Simulation summary

| crystal | symmetry | case | method | remark | result |
|---|---|---|---|---|---|
| h-boron nitride | P63/mmc | Mg_B–N_B complex, at the measured lattice, charge 0, spin 1/2, about C1 symmetry, nucleus: N with 3 N at 1.31 to 1.41 Å, part of the defect and with the most spin | r2SCAN on HSE06 geometries | in a test radical the isotropic part was over 25% off the all-electron value | a_iso(¹⁴N) 52.7 MHz; dipolar hyperfine coupling T of ¹⁴N (A∥ = A_iso + 2T) 29.3 MHz |
| α-gallium(III) nitride | - | Sc_Ga–Zn_Ga complex, charge 0, spin 1/2, about Cs symmetry, nucleus: N with 2 Ga at 1.91 Å, 1 Zn at 1.97 Å and 1 Sc at 2.06 Å, 3.25 Å from the atom with the most spin | DD-PBE0 on HSE06 geometries | - | a_iso(¹⁴N) 2.90 MHz; dipolar hyperfine coupling T of ¹⁴N (A∥ = A_iso + 2T) 4.72 MHz; e²Qq/h (¹⁴N) -1.25 MHz; spin density integrated over the atom's Voronoi cell 0.090 electrons |
| wurtzite AlN | P63mc | O on N's site next to Si on Al's site, charge -1, spin 1/2, about Cs symmetry, nucleus: N with 3 Al at 1.88 to 1.91 Å and 1 Si at 1.96 Å, 1.96 Å from the atom with the most spin, mean of 2 alike | r2SCAN on HSE06 geometries | in a test radical the isotropic part was over 25% off the all-electron value | a_iso(¹⁴N) 36.3 MHz; dipolar hyperfine coupling T of ¹⁴N (A∥ = A_iso + 2T) 2.12 MHz |
| beta-silicon nitride | - | Pb_Si defect, charge -1, spin 1/2, about Cs symmetry, nucleus: N with 2 Si at 1.65 to 1.66 Å and 1 Pb at 2.15 Å, 2.15 Å from the atom with the most spin, mean of 2 alike | HSE06 | this charge is never the stable one | a_iso(¹⁴N) 64.8 MHz; dipolar hyperfine coupling T of ¹⁴N (A∥ = A_iso + 2T) 9.46 MHz; e²Qq/h (¹⁴N) -1.83 MHz; nuclear quadrupole coupling asymmetry η 0.15; spin density integrated over the atom's Voronoi cell 0.184 electrons; s-projected spin magnetization within the atom's PAW sphere 0.023 electrons |